DFT results

(101) surface of α-cristobalite SiO2 with a single-silanol density of 4.9 per nm², one impact of a neutral 25 eV Ar atom, normal incidence, impact parameter 0.60 Å to H (0.1 Å above the top) and 1.31 Å to O (0.3 Å below the top), slab at 0 K by RPBE on r2SCAN geometries (remark: not checked against measurements; one trajectory, not a mean) => lasting energy change (of the relaxed slab holding the Ar and whatever left it, at rest, over the untouched slab and the free projectile) 2.98 eV
hydrogen-terminated silicon (111) surface with one H on each topmost atom, one impact of a neutral 25 eV Ar atom, normal incidence, impact parameter 1.72 Å to H (1.5 Å above the top) and 1.72 Å to Si (at the top), slab at 0 K by r2SCAN+rVV10 on r2SCAN geometries (remark: not checked against measurements; a longer run might end differently; one trajectory, not a mean) => lasting energy change (of the relaxed slab holding the Ar and whatever left it, at rest, over the untouched slab and the free projectile) 6.79 eV